1. (21-31) twin boundary in hcp zirconium: DFT-PBEsol (remark: the same calculation in r2SCAN missed its lab check; may depend on the cell's size; the boundary is a wide layer) interfacial energy of the grain boundary 0.588 J m-2
2. Σ5 (670)/(9-20)[001] asymmetric tilt grain boundary in fcc Rh: DFT-r2SCAN (remark: this method missed its lab check) specific grain boundary energy 1.593 J m-2, ΔV/A 0.38 angstrom
3. the (42-61) twin boundary in WC-type TaN: DFT-r2SCAN (remark: not checked against measurements) specific grain boundary energy 2.991 J m-2, ΔV/A 0.43 angstrom
4. Σ9 [1-10] asymmetric tilt grain boundary in bcc Ta with (552)/(-1-12) boundary planes: RPBE (remark: the same calculation in r2SCAN missed its lab check; may depend on the cell's size) interfacial energy of the grain boundary 1.229 J m-2